Calculated properties

Mg3CdO4 in R-3m | PBEsol+D3(BJ)+U | computed band gap 2.42 eV